Simulation summary

| formula | system | method | remark | relative electronic energy of the pre-reactive complex (separated reactants set to zero) [kJ/mol] | electronic energy of the first saddle point (Si–O bond formation) measured from the separated reactants [kJ/mol] | electronic energy of the first intermediate (adduct) relative to the separated reactants [kJ/mol] | electronic energy of the hydrogen-transfer transition state (TS2) referenced to the infinitely separated reactants [kJ/mol] | E$_{el}$(INT2, adduct) − E$_{el}$(separated reactants) [kJ/mol] | electronic energy ΔE of the third TS (transfer of H) measured from the isolated reactants [kJ/mol] |
|---|---|---|---|---|---|---|---|---|---|
| aqueous Si–N bond cleavage in Si(NHSiH$_{3}$)$_{3}$-NH$_{2}$ (Si3N4 cluster model) by H2O with the assistance of H$_{2}$SO$_{4}$ | associative mechanism, 3 additional explicit waters, preformed etchant complex at 1 mol/L | ωB97M-V/SMD//B3LYP-D4 | this method missed its lab check | -84.9 | -67.2 | -81.7 | -62.0 | -83.9 | -83.5 |